First-principles data

LiCaGa2 [Cmcm, #63] by r2SCAN+rVV10 → volume 19.9 Å³ per atom
V5MoGe2 [Amm2] by r2SCAN → volume 13.9 Å³ per atom
Tb5S7 [C2/m, #12] by r2SCAN+rVV10 → volume 22.8 Å³ per atom
Cu2ZrTe2Se [C2/m, #12] by r2SCAN → volume 24.2 Å³ per atom